{"compound": "Cu2La3Ni7", "space_group": "C2/m", "system": "(1 0 0) facet, 8.2 Å film", "method": "LDA", "remark": "doubtful: it includes the strain energy of another functional's geometry", "specific surface energy [J/m2]": 1.6}
{"compound": "Au2Cu", "space_group": "Pnma", "system": "(100) surface, 8.3 Å film", "method": "EAM (force field)", "specific surface energy [J/m2]": 1.6}
{"compound": "MgCoO3", "space_group": "R-3", "system": "(0001) surface, 18.0 Å film", "method": "r2SCAN+rVV10", "remark": "doubtful: it includes the strain energy of another functional's geometry", "specific surface energy [J/m2]": 1.3}
{"compound": "La4Pd2Sn5", "space_group": "C2/m", "system": "(1 1 0) facet, 8.6 Å film", "method": "r2SCAN+SOC", "remark": "doubtful: it includes the strain energy of another functional's geometry", "specific surface energy [J/m2]": 1.1}
{"compound": "K2O5S2", "space_group": "P2_1/m", "system": "(0 1 0) facet, 12.3 Å film", "method": "HSE06", "specific surface energy [J/m2]": 0.3}
{"compound": "AuCuIn", "space_group": "I4/mmm", "system": "(001) surface, 13.6 Å film", "method": "r2SCAN", "specific surface energy [J/m2]": 0.8}
{"compound": "TiW3", "space_group": "R-3m", "system": "(0001) facet, 4.6 Å film", "method": "r2SCAN", "specific surface energy [J/m2]": 3.5}
{"compound": "Ba6PN2", "space_group": "C2/m", "system": "(010) surface, 4.1 Å film", "method": "r2SCAN", "specific surface energy [J/m2]": 0.3}
{"compound": "CdCs2GeTe4", "space_group": "I-42m", "system": "(1 0 0) facet, 9.0 Å film", "method": "r2SCAN+D3(BJ)", "specific surface energy [J/m2]": 0.3}
{"compound": "CaY8", "space_group": "I4/mmm", "system": "(1 1 0) facet, 7.5 Å film", "method": "r2SCAN", "specific surface energy [J/m2]": 1.1}
{"compound": "Zr2MoGe2", "space_group": "P4/mbm", "system": "(100) surface, 10.2 Å film", "method": "vdW-DF3-opt2", "remark": "doubtful: it includes the strain energy of another functional's geometry", "specific surface energy [J/m2]": 2.5}
{"compound": "GaMgPd", "space_group": "Pnma", "system": "(0 1 0) facet, 6.3 Å film", "method": "PET-MAD-S 1.6 (machine-learned potential)", "specific surface energy [J/m2]": 1.2}
{"compound": "Mo3Ta2", "space_group": "P4/mmm", "system": "(1 1 0) facet, 9.0 Å film", "method": "PBEsol", "specific surface energy [J/m2]": 3.0}
{"compound": "Al5Co2Ni", "space_group": "I4mm", "system": "(1 0 0) facet, 9.9 Å film", "method": "HSE06", "remark": "doubtful: it includes the strain energy of another functional's geometry", "specific surface energy [J/m2]": 1.5}
{"compound": "BaIrO3 (barium iridium trioxide)", "space_group": "P6_3mc", "system": "(10-10) facet, 9.9 Å film", "method": "PBEsol", "specific surface energy [J/m2]": 0.5}
{"compound": "AlMn2Si", "space_group": "I4/mmm", "system": "(1 0 0) facet, 3.7 Å film", "method": "AM05", "remark": "doubtful: it includes the strain energy of another functional's geometry", "specific surface energy [J/m2]": 2.2}
{"compound": "AlGaSc", "space_group": "Pnma", "system": "(1 0 0) facet, 9.9 Å film", "method": "PET-MAD-S 1.6 (machine-learned potential)", "specific surface energy [J/m2]": 1.7}
{"compound": "MgNiSi", "space_group": "P4/nmm", "system": "(1 0 0) facet, 9.6 Å film", "method": "r2SCAN+rVV10", "specific surface energy [J/m2]": 1.5}
{"compound": "AsBiHg", "space_group": "R3m", "system": "(11-20) facet, 10.0 Å film", "method": "PBEsol", "specific surface energy [J/m2]": 0.4}
{"compound": "F6NiPd", "space_group": "R-3", "system": "(11-20) facet, 7.4 Å film", "method": "r2SCAN+rVV10", "specific surface energy [J/m2]": 1.0}
{"compound": "Al4Ir5W", "space_group": "P4/mmm", "system": "(1 0 1) facet, 11.4 Å film", "method": "r2SCAN", "specific surface energy [J/m2]": 2.9}
{"compound": "CaTiO3 (calcium titanium oxide)", "space_group": "R-3", "system": "(10-11) facet, 13.1 Å film", "method": "PET-OMAD-S (machine-learned potential)", "specific surface energy [J/m2]": 1.0}
{"compound": "Ag4SiSe4", "space_group": "Cm", "system": "(010) surface, 8.8 Å film", "method": "r2SCAN", "specific surface energy [J/m2]": 0.2}
{"compound": "HfB12 (hafnium dodecaboride)", "space_group": "Fm-3m", "system": "(0 0 1) facet, 11.0 Å film", "method": "r2SCAN+rVV10", "remark": "doubtful: it includes the strain energy of another functional's geometry", "specific surface energy [J/m2]": 4.2}
{"compound": "Zr3GeO", "space_group": "Cmcm", "system": "(110) surface, 10.1 Å film", "method": "SevenNet-0 (machine-learned potential)", "specific surface energy [J/m2]": 1.4}
{"compound": "BaCoO8Te2", "space_group": "C2/m", "system": "(1 0 0) facet, 12.7 Å film", "method": "r2SCAN+rVV10", "remark": "doubtful: it includes the strain energy of another functional's geometry", "specific surface energy [J/m2]": 0.5}
{"compound": "AgPt3", "space_group": "R-3m", "system": "(11-20) facet, 5.5 Å film", "method": "PET-OMat-S (machine-learned potential)", "specific surface energy [J/m2]": 1.7}
{"compound": "NiPd2Sc3", "space_group": "P-3m1", "system": "(10-10) facet, 3.9 Å film", "method": "HSE06", "remark": "doubtful: it includes the strain energy of another functional's geometry", "specific surface energy [J/m2]": 1.4}
{"compound": "BaGa3Mg", "space_group": "I-4m2", "system": "(1 0 0) facet, 13.5 Å film", "method": "HISS", "remark": "doubtful: it includes the strain energy of another functional's geometry", "specific surface energy [J/m2]": 0.8}
{"compound": "Ga2O3 (gallia)", "space_group": "Pbcn", "system": "(1 0 0) facet, 3.7 Å film", "method": "HSE06", "specific surface energy [J/m2]": 1.3}
{"compound": "AgInS2 (AIS)", "space_group": "Pmn2_1", "system": "(1 0 0) facet, 8.2 Å film", "method": "r2SCAN", "specific surface energy [J/m2]": 0.3}
{"compound": "Pd4Si4Sr", "space_group": "I4/m", "system": "(1 0 0) facet, 8.3 Å film", "method": "r2SCAN", "specific surface energy [J/m2]": 1.3}